First-principles data

At the DFT (PBEsol) level, SnZn₃SSe₃ (Pmm2) shows a conduction-band effective mass of 0.29 mₑ.
According to vdW-DF2, Rb₂K₂OBr₂ (I4/mmm) has a conduction-band effective mass of 0.34 mₑ.
According to r²SCAN+D3(BJ)-ATM, Ba₃SrGe₂Te₈ (Pm) has a conduction-band effective mass of 0.52 mₑ.
According to HSE06 hybrid DFT, LaBiFeAlO₆ (R3) (remark: not the ground state) has a conduction-band effective mass of 0.86 mₑ.
According to HISS, Be₄CdTe₅ (I4̄m2) has a conduction-band effective mass of 0.37 mₑ.
At the DFT (PBEsol) level, LaAlB₂O₆ (R3̄) (remark: doubtful) shows a conduction-band effective mass of 3.09 mₑ.
According to HLE17, CaSn₂Te₃ (Immm) (remark: doubtful) has a conduction-band effective mass of 0.16 mₑ.
At the DFT-LDA level, TaIrSi (F4̄3m) shows a conduction-band effective mass of 0.23 mₑ.
At the DFT-LDA level, LiBiTe₂ (R3̄m) shows a conduction-band effective mass of 0.14 mₑ.
According to r2SCAN meta-GGA, Tl2PbI3Cl (Cm) has a conduction-band effective mass of 0.54 mₑ.
According to GAM, Li₃PO₄ (I4̄2m) has a conduction-band effective mass of 0.61 mₑ.
According to r2SCAN meta-GGA, SrCuAgSiSSe₃ (P1) has a conduction-band effective mass of 0.24 mₑ.
At the DFT-LDA level, Cs₂PbBrI₃ (Immm) shows a conduction-band effective mass of 0.21 mₑ.
At the DFT (PBEsol) level, Ag₂SnCdCl₆ (R3) (remark: doubtful) shows a conduction-band effective mass of 0.70 mₑ.
At the TASK level, Ba2SrCaSe4 (P2/m) (remark: doubtful) shows a conduction-band effective mass of 0.44 mₑ.
At the mBJ level, BeOsSi (I4mm) shows a conduction-band effective mass of 0.55 mₑ.